First-principles data

DFT-HSE06 run on V4MoPt5 (P4/mmm) finished: density of states within about 0.2 eV of the Fermi level = 0.474 states/eV per atom